{"compound": "Si0.5Ge0.5(100)-(2×1), with one H on each dimer atom, then modified (H replaced by Cl: 3.3 per nm²)", "system": "recoil ejection of SiCl from the surface, kick along the outward normal to the group SiCl as a whole, which has 3 Si-Ge bonds to the surface and whose Si lies 1.93 Å below the highest atom, 1.22 nm² cell at 0 K, one trajectory after a recoil of 8.046 eV", "method": "r²SCAN molecular dynamics", "rise of the SiCl (at 10.31 fs) [Å]": 0.50, "rise of the SiCl (at 23.69 fs) [Å]": 1.08, "rise of the SiCl (at 36.5 fs) [Å]": 1.52, "rise of the SiCl (at 54.1 fs) [Å]": 2.03, "rise of the SiCl (at 73.9 fs) [Å]": 2.52, "rise of the SiCl (at 98.1 fs) [Å]": 3.02}